Task: estimate the PET-OMat-S (machine-learned potential) result for bismuth disulfide (space group No. 12).
Answer: volume 25.2 Å³/atom

Task: estimate the DFT (r2SCAN) result for CrMn₃Ni₂ (space group No. 38) (+1.6% biaxial strain in the (001) plane).
Answer: volume 10.7 Å³/atom

Q: What does HSEsol give for MoSi (space group No. 198)?
A: The density of states within about 0.2 eV of the Fermi level is 0.436 states/eV per atom.

Experimentally, Eu (Im-3m) has a longitudinal speed of sound of 1.931 km/s (293 K), a transverse speed of sound of 1.237 km/s (293 K) and a Debye temperature of 118 K (0 K, from elastic constants).
Task: estimate the DFT (r2SCAN) result for europium (space group No. 194).
Answer: longitudinal speed of sound in a polycrystal 2.286 km/s, transverse speed of sound in a polycrystal 1.339 km/s and elastic Debye temperature 127.1 K

Q: What does LC-ωPBE give for Ga6As3P2Sb (space group Cm) (+3% uniaxial strain along [001])?
A: The theoretical smallest direct gap is 5.075 eV and the median energy of the optical transitions is 8.484 eV.

Q: What does DFT (r2SCAN) give for Cd₆OTe₅ (space group No. 156)?
A: The formation energy is -0.53 eV/atom.

Task: estimate the DFT-PBEsol result for Sr₂In₆Sn (space group No. 164) (remark: doubtful).
Answer: density of states within about 0.2 eV of the Fermi level 0.455 states/eV per atom

Q: What does PET-OMat-S (machine-learned potential) give for In₂SnI₄ (space group No. 12)?
A: The lowest optical phonon at the zone centre (negative if imaginary) is 26.08 cm⁻¹.

Task: estimate the DFT (r2SCAN) result for ordered Ta₀.₇₅Nb₀.₂₅ (space group No. 63) (+1.12% shear strain between [001] and [100]).
Answer: density of states within about 0.2 eV of the Fermi level 1.252 states/eV per atom, energy relative to the unstrained cell 0.474 meV/atom and shear stress 0.769 GPa

Task: estimate the SG4 result for In₇GaAs₄Bi₄ (space group No. 6) (remark: doubtful: it includes the strain energy of another functional's geometry).
Answer: formation energy 0.03 eV/atom

Q: What does hybrid DFT (HSE06) give for KAlTe₂ (space group No. 84) (-3% biaxial strain in the (001) plane)?
A: The strain normal to the (001) plane is 0.735 %.

Task: estimate the vdW-DF3-opt1 result for Hf₃Sn (space group No. 63).
Answer: density of states within about 0.2 eV of the Fermi level 0.734 states/eV per atom

Task: estimate the DFT-PBEsol result for CaFe₅ (space group No. 191).
Answer: volume 13.6 Å³/atom

Q: What does PET-OMat-S (machine-learned potential) give for Co₃CuAl₃ (space group No. 160) (+3% uniaxial strain along [0001], other dimensions held)?
A: The energy relative to the unstrained cell is 8.512 meV/atom and the uniaxial stress, positive in tension is 6.844 GPa.

Q: What does SevenNet-l3i5+D3(BJ) (machine-learned potential) give for ScO2 (space group C2/m)?
A: The volume is 10.6 Å³/atom.

Q: What does DFT-PBEsol give for Fe₃Co₂Al₃ (space group No. 160) (at 9 GPa)?
A: The density of states within about 0.2 eV of the Fermi level is 0.633 states/eV per atom, the spin polarisation near the Fermi level is 41.52 % and the largest spin moment on one atom is 2.325 μB.

Q: What does hybrid DFT (HSE06) give for AgMnSi (space group No. 129)?
A: The density of states within about 0.2 eV of the Fermi level is 0.258 states/eV per atom, the spin polarisation near the Fermi level is 44.38 % and the largest spin moment on one atom is 4.075 μB.

Q: What does DFT (r2SCAN) give for Ca₂PdGa₃Al₄ (space group No. 115)?
A: The formation energy is -0.50 eV/atom.

Task: estimate the hybrid DFT (HSE06) result for LiScTaCoCu2Al3 (space group Pm) (+0.8% biaxial strain in the (001) plane).
Answer: volume 15.2 Å³/atom

Task: estimate the DFT-PBEsol result for La₄CuO₇ (space group No. 12) (-0.8% uniaxial strain along [100]).
Answer: density of states within about 0.4 eV of the Fermi level 0.063 states/eV per atom, energy relative to the unstrained cell 0.432 meV/atom and uniaxial stress, positive in tension -1.128 GPa

Q: What does rVV10 give for C10H7P3 (space group P-1)?
A: The theoretical smallest direct gap is 1.693 eV.

Q: What does DFT (LDA) give for TaWMo4RuIr (space group Pmm2)?
A: The density of states within about 0.2 eV of the Fermi level is 1.106 states/eV per atom.

Q: What does DFT (LDA) give for TiAg (space group No. 221)?
A: The theoretical band gap is 0.00 eV.

Task: estimate the GW (G0W0 from PBEsol) result for ordered Ge₀.₁₂₅Si₀.₈₇₅ (space group No. 8) (+1.6% biaxial strain in the (010) plane).
Answer: theoretical smallest direct gap 1.299 eV